When a nitrogen substitutional on oxygen next to a nitrogen substitutional on oxygen in periclase (magnesium monoxide) (charge +2, spin 1, about D2h symmetry) is calculated with PBEsol on HSE06 geometries, the total magnesium spin population is 0.22 electrons, the total nitrogen spin population is 1.62 electrons and the total oxygen spin population is 0.17 electrons.